First-principles data

- KVO(SO$_{4}$)$_{2}$ [No. 19]: DD-r2SCANH excess of the least direct gap over the band gap by DD-r2SCANH 0.00 eV